Simulation summary

formula & symmetry & system & functional & remark & result \\
\hline
amorphous HfO$_2$ surface carrying 6.7 × 10¹⁴ OH/cm² & - & band of the torsion of OH bonded to Hf (one mode per cell) at the reacting site before the step O-H* + MoO2Cl2 → O-MoO2Cl* + HCl, 1.2 nm² cell & r2SCAN+rVV10 & such values missed their lab check in r2SCAN+rVV10; one small patch, and a learned potential made the glass & harmonic vibrational frequency 676 cm⁻¹; ν̃_harm with H replaced by ²H 472 cm⁻¹ \\
substitutional Cl_Sc at the coincidence boundary between Al$_3$Sc (111) and Si-terminated 3C-SiC (111) & - & one solute atom per 1.16 nm², matched at 4:13 surface cells, rotated by 13.9°, SiC strained by 4.1% and 4.1% & r²SCAN & this method missed its lab check; an idealized interface, with no sites tried inside the SiC; the conductor would break within itself first; includes a transfer of charge that parted faces wouldn't have & Rice-Wang embrittlement energy per solute atom, signed negative for embrittlers and positive for cohesion enhancers, solute ending up on the SiC fracture surface -1.53 eV; segregation-induced change in W$_{sep}$ per unit area (solute staying on the SiC fracture surface) -0.21 J/m^2 \\
oxidative addition reaction Ir(CH$_2$CHCH$_2$)(CO)$_2$ + CH$_4$ → IrH(CH$_2$CHCH$_2$)(CH$_3$)(CO)$_2$ in the gas phase & - & - & ωB97X-D3(BJ) & - & q(Ir) (Hirshfeld, product) 0.13 e \\
niobium silicide NbSi$_2$ & P6$_2$22 & Be interstitial & r²SCAN & not checked against measurements & Be defect formation energy (reference: elemental bulk Be) 1.28 eV \\
zirconium-doped anatase TiO$_2$ (I41/amd), 6.25% Ti-site substitution, 1.8×10²¹ cm⁻³ & - & periodic array of neutral dopants, at the undoped r2SCAN lattice, no spin-orbit coupling & r²SCAN & not checked against measurements & folding-corrected conduction band slope dE/dk relative to the undoped band's, at the energy one electron per dopant would fill up to 1.02; conduction-band spectral weight after unfolding, at the energy one electron per impurity atom would reach 93 %; Zr character of the CB (at E$_F$ for 1 e⁻ per dopant) 0.6 %; projection of the pristine host conduction band onto the atom the dopant replaces, at the Fermi energy assuming one electron per dopant 6.0 % \\
amorphous In-Ga-Zn-O (In:Ga:Zn = 3:2:1) & - & O atom (bonded to 2 In and 1 Ga; 3.81 Å from the defect) at an O vacancy holding two H (charge 0; as two H on metals; the missing O was bonded to 1 In, 1 Ga and 1 Zn; nearest metals Ga at 1.8 Å, Zn at 1.9 Å, In at 2.2 Å, Ga at 3.2 Å and Ga at 3.5 Å) & HSE06 on r2SCAN geometries & such values missed their lab check; a learned potential made the glass & NQCC C_Q for ¹⁷O 4.84 MHz \\
amorphous InGaZnO4 (cooled at 3 K/ps) & - & O atom (neighbours Ga at 2.11 Å (which has 5 O), In at 2.16 Å (5 O), In at 2.18 Å (5 O), In at 2.20 Å (6 O); 3.09 Å from the defect) at an O vacancy (charge +2; the missing O was bonded to 1 Ga and 2 Zn; nearest metals Zn at 2.1 Å, Ga at 2.1 Å, Zn at 2.9 Å, In at 2.9 Å and Ga at 3.1 Å) & LAK on r2SCAN geometries & such values missed their lab check; a learned potential made the glass; includes a lasting rearrangement of the glass & NQCC C_Q for ¹⁷O -1.39 MHz; EFG asymmetry parameter η 0.89 \\
CO$_2$ dissociation to CO + O on Ir(211) with 7.3 preadsorbed CO per nm² & - & 1.09 nm² cell & rev-vdW-DF2 & this method missed its lab check on clean surfaces' barriers; the layer has a lower arrangement that the search missed; the barrier may be too high, as the path starts above the reactants' lowest state; counts from the reactant's rearranged layer & E$_{TS}$ − E(gas-phase reactant) 0.54 eV; transition-state destabilisation relative to the clean surface, both energies referenced to the gas (positive = less stable) 0.76 eV \\
amorphous Ga-Zn oxide (Ga:Zn = 1:1) & - & O atom (bonded to 4 Zn at 1.90 to 2.18 Å), defect-free, quenched sample 8 & LAK on r2SCAN geometries & such values missed their lab check; a learned potential made the glass & NQCC C_Q for ¹⁷O 2.86 MHz \\
β-Si$_3$N$_4$ & P6$_3$/m & vacant N site next to a C dopant on a Si site, on the N site with 3 Si neighbours at a mean 1.73 Å, net spin 0 μB at charge +3 and 1 μB at charge +2 & HISS & one charge is never the lowest (negative U); the carrier changes its orbital on the way; from an extrapolated curve; such barriers missed their lab check, and real ones can be far lower & E$_b$,n (classical, CC diagram, q = +3 before capture) 0.86 eV \\
gallium arsenide GaAs & - & H interstitial next to a Ga antisite on the As site, net spin 1 μB at charge 0 and 0 μB at charge -1 & HISS & such barriers missed their lab check, and real ones can be far lower & E$_b$,n (classical, CC diagram, q = 0 before capture) 0.43 eV; ΔE$_b$ for e⁻ capture (Marcus), initial charge state 0 0.65 eV; Marcus hole-capture barrier, q = -1 0.08 eV \\
bare RuO2(110) & - & ordered monolayer of the sulfonic acid C12H26O3S (R-SO3H → RSO3* + H*, R = dodecyl, H* on a surface anion), 5.1 molecules per nm², 2 per cell & r2SCAN+rVV10 on rev-vdW-DF2 geometries & this kind of calculation missed its lab check; r2SCAN+rVV10's magnetism here may be an artefact; such changes were mostly too negative; not every molecule is bonded to the surface; protons moved, so the layer isn't quite the equation's product; without spin, though the layer may be magnetic & work function shift ΔΦ on coating -0.88 eV \\